anatase TiO2 with 1 Pb for Ti and 2 Ta for Ti in 16 formula units, lowest arrangement found, stress-free, space group P1, the ideal anatase cell's axes a ≤ b
functional: r2SCAN+rVV10
remark: not checked against measurements; the cell is polar, so this may be a frozen ferroelectric's response; includes local shifts around the defects
ionic polarization P_ion (nominal charges): 3.7 μC cm⁻²

amorphous InGaZn4O7 capped with amorphous Al2O3, O atom (bonded to 3 Al at 1.88 to 1.95 Å and 1 Zn at 2.22 Å; 5.1 Å from the defect's centre; 0.6 Å into the amorphous Al2O3 from the interface) at an O vacancy (charge 0; 1.0 Å into the amorphous InGaZn4O7 from the interface) in a stack
functional: HSE
remark: one small model of the interface; includes a wider rearrangement of the stack; atoms move off their sites
O IAO charge (ground state): -0.93 e

Si on C's site near the interface of nitrided SiO2 on 4H-SiC(11-20), 2.1 Å into the 4H-SiC from interface 2, at a site bonded to 4 Si
functional: HSE
remark: one site in one model; this method missed its lab check; includes rebonding
Franck–Condon level for +2 → +1 above the valence band top of 4H-SiC: 2.26 eV
lattice relaxation energy following the vertical +2 → +1 transition: 2.25 eV
configuration-coordinate difference ΔQ between the +2 and +1 charge states: 6.5 amu^½ Å

aqueous conversion of [Cu(C6H6NO6)(H2O)2]⁻ (octahedral, doublet, ligand bound by 1 amine N and 3 carboxyl O) to [Cu(C6H6NO6)(H2O)]⁻ (trigonal bipyramidal, doublet, ligand bound by 1 amine N and 3 carboxyl O), balanced by liquid water; ligand, in any protonation state: nitrilotriacetate
functional: LC-ωPBE-D3(BJ)/SMD//B3LYP-D4 with no outer waters
remark: not checked against measurements
change in standard Gibbs free energy at 25 °C: -11.5 kJ/mol

aqueous-phase reaction of H2O with Si(OH)3-SiH2F (Si cluster model) that breaks the Si-Si bond, 3 further explicit waters, in pure water, associative path
functional: ωB97M-V/SMD//B3LYP-D4
remark: this method missed its lab check
reactant complex (RC) electronic energy relative to infinitely separated reactants: -47.8 kJ/mol
electronic energy of the first saddle point (Si–O bond formation) measured from the separated reactants: -9.2 kJ/mol
electronic energy of adduct IM1 with respect to the separated reactants: -11.2 kJ/mol
ZPE-uncorrected electronic energy of TS2 relative to separated reactants, Si-Si breaking plus H transfer: 35.6 kJ/mol
electronic energy of IM2 (bond cleaved, new group attached to the centre) with respect to the isolated reactants: 16.1 kJ/mol
ΔE‡ of TS3 for 3 H transfers, measured from the separated reactants: 24.5 kJ/mol

HfO2 (space group Pca21), Sr on Hf's site next to interstitial H, in its lowest form at each charge
functional: HSE
remark: not checked against measurements
P_min (q = -3, E_F at VBM), lowest principal value of the elastic dipole tensor P_ij (P > 0 for expansion): 14.5 eV
middle eigenvalue of the elastic dipole tensor, charge state -3, E_F at the valence band maximum (positive for lattice expansion): 22.4 eV
highest principal component of the elastic dipole tensor, P_max (charge state -3, Fermi level at the valence band maximum, positive for expansion of the host): 35.8 eV

amorphous Ga-Zn oxide (Ga:Zn = 1:5), Zn atom (bonded to 4 O at 1.94 to 2.04 Å) (the higher in coupling of 2 such), defect-free, quenched sample 6
functional: HSE06 on r2SCAN geometries
remark: such values missed their lab check; a learned potential made the glass
⁶⁷Zn quadrupole coupling C_Q (eQV_zz/h): 16.4 MHz

the reaction Al(CH3)Br* → AlBr* + CH3* on Al-terminated D023-ZrAl3(110)
functional: optB88-vdW//rev-vdW-DF2
remark: the same calculation in rev-vdW-DF2 missed its lab check
forward activation barrier from the adsorbed reactant: 0.43 eV

H diffusion along the coincidence interface of Mo(110) with bcc Ta(110), matched at 9:8 surface cells, rotated by 19.5°, Ta strained by 1.1% and 1.1%
functional: RPBE
remark: the same calculation in r2SCAN missed its lab check; an idealized interface; the defect probably lies lower away from the interface; an atom of the conductor has entered the other material
E_seg relative to the most stable bulk Mo site (negative = bound): -0.37 eV

gaseous GeH3Et, name: ethylgermane
functional: G0W0@ωB97X-D3(BJ)//ωB97X-D3(BJ)
binding energy of occupied level 7 counted down from the HOMO, degenerate levels counted once: 18.0 eV

a Si dangling bond (backed by one Ge, one O and one Si) near the interface of HfO2/SiO2 on Si0.5Ge0.5(001) strained to Si, 0.4 Å into the Si0.5Ge0.5 from interface 4, the lower (001) face of Si0.5Ge0.5 against SiO2, total charge 0, reaction: Si• + H2O → Si-OH + H
functional: LC-ωPBE
remark: one path at one site in one model; the molecule starts bonded to another atom; the released atom ends up bonded, not free; not checked against measurements
initial-state energy on the reaction path, measured from the bare neutral dangling bond and isolated H2O: -1.21 eV

gas-phase dissociative ionization e⁻ + SnCl3(hfac) → SnCl3⁺ + hfac + 2 e⁻, hfac: hexafluoroacetylacetonato
functional: r2SCAN-D4//ωB97X-D3(BJ)
remark: not checked against measurements
E_th (thermochemical, 0 K): 11.72 eV

amorphous In-Ga-Zn oxide (In:Ga:Zn = 1:3:2), O atom (bonded to 1 Ga and 3 Zn; 2.83 Å from the defect) at an O vacancy (charge 0; the missing O was bonded to 1 Ga and 3 Zn; nearest metals Zn at 1.2 Å, Ga at 1.4 Å, Zn at 3.0 Å, Zn at 3.2 Å and Ga at 3.2 Å)
functional: HSE06 on r2SCAN geometries
remark: such values missed their lab check; a learned potential made the glass; includes a lasting rearrangement of the glass
nuclear quadrupole coupling constant C_Q of ¹⁷O: -2.68 MHz

gas-phase dissociative ionization e⁻ + TeMe(NEt2) → TeMe⁺ + NEt2 + 2 e⁻
functional: PBE0-D3(BJ)//ωB97X-D3(BJ)
remark: not checked against measurements
E_th (thermochemical, 0 K): 9.92 eV

NbSi2 (space group P6_222, hexagonal), vacancy-mediated nickel diffusion, on Si's site, paired with a vacancy of Si, rich limits set by the pure elements or spontaneous vacancies, ignoring other compounds
functional: PBEsol on r2SCAN geometries
remark: the same calculation in r2SCAN missed its lab check; diffusion in real samples may be far faster
activation energy of diffusion with equilibrium vacancies, Nb-rich: 2.63 eV
activation energy of diffusion with equilibrium vacancies, Si-rich: 3.62 eV

amorphous In-Ga oxide (In:Ga = 3:1), O atom (bonded to 3 In and 1 Ga; 2.57 Å from the defect) at an O vacancy (charge +2; the missing O was bonded to 2 In and 2 Ga; nearest metals Ga at 2.0 Å, Ga at 2.1 Å, In at 2.6 Å, In at 2.7 Å and In at 3.6 Å)
functional: r²SCAN
remark: not checked against measurements; a learned potential made the glass; without the cell's charged background, about 0.2 eV higher per unit of positive charge; with the core hole its sign may differ
initial-state contribution to the O 1s binding energy shift from the average over O atoms in the defect-free film: 0.61 eV
ΔE_B(O 1s, initial state) with respect to the same site in the defect-free cell: 0.27 eV

Al vacancy near the interface of pseudomorphic Al0.5Ga0.5N on GaN(0001), 3.5 Å into the Al0.5Ga0.5N from interface 2, the N face, (000-1), of GaN against Al0.5Ga0.5N, at a site bonded to 4 N
functional: TASK
remark: one site in one model; the same calculation in HSE06 missed its lab check
effective Hubbard correlation energy U of the defect at charge -1: 0.45 eV
effective Hubbard correlation energy U of the defect at charge -2: 0.41 eV

periclase (MgO), vanadium incorporated on the magnesium sublattice, charge +1, 2 unpaired electrons, no free-carrier scattering, 1e20 defects/cm³, 300 K, relaxation-time approximation
functional: r2SCAN + T-matrix and Boltzmann transport
remark: this method missed its lab check on dopants that give free carriers; the defect's scattering is probably a little low; leaves out scattering by the defect's spin or reorientation
upper cutoff frequency for 50% of the cumulative phonon thermal conductivity: 6.2 THz
phonon mean free path at 50% cumulative thermal conductivity: 37 nm

tetragonal rutile SnO2, manganese interstitial, in the lowest form on its migration path
functional: r²SCAN
remark: the supercell may bias an open shell's anisotropy; not checked against measurements
P_min (q = +2, E_F at VBM), lowest principal value of the elastic dipole tensor P_ij (P > 0 for expansion): 10.4 eV
middle eigenvalue of the elastic dipole tensor, charge state +2, E_F at the valence band maximum (positive for lattice expansion): 14.4 eV
highest principal component of the elastic dipole tensor, P_max (charge state +2, Fermi level at the valence band maximum, positive for expansion of the host): 19.5 eV

rhombohedral Bi2Se3 (space group R-3m, rhombohedral), platinum incorporated on the bismuth sublattice, with the pure elements as reservoirs
functional: HSE
remark: a hybrid suits this metal reservoir poorly; not checked against measurements
formation energy for E_F in the middle of the band gap: 0.67 eV
ground-state defect charge for E_F − E_V = E_g/2: 1 e
E_f(q = +1, E_F = E_VBM): 0.25 eV
E_f(q = -1, E_F = E_VBM): 1.68 eV

ScAl (space group Pm-3m), Ti on Sc's site
functional: RPBE on r2SCAN geometries
remark: not checked against measurements
solution energy of Ti relative to bulk Ti and bulk Sc: 0.54 eV

amorphous oxide with a metal composition of In:Ga:Zn = 2:3:1, O atom (bonded to 1 In and 2 Ga at 1.81 to 2.16 Å), defect-free, quenched sample 4
functional: r²SCAN
remark: such values missed their lab check; a learned potential made the glass
nuclear quadrupole coupling constant C_Q of ¹⁷O: 4.17 MHz
electric-field-gradient (EFG) asymmetry η: 0.62

diamond cubic Si (space group Fd-3m), B on Si's site next to Te on Si's site, charge 0, spin 1/2, about Cs symmetry, nucleus: Si with 4 Si at 2.36 Å, 8.13 Å from the atom with the most spin
functional: PBEsol on HSE06 geometries
remark: the cell is far too small for this state; sensitive to the k-mesh
net unpaired spin inside the atomic Voronoi polyhedron: 0.005 electrons

Rh (space group Fm-3m, cubic), Sn randomly substituted for Rh, 5.8 per 100 lattice sites, atoms at rest, averaged over directions
functional: PBEsol + Kubo-Greenwood
residual electrical resistivity: 21.1 μΩ·cm
residual resistivity per unit defect concentration: 3.7 μΩ cm per % of sites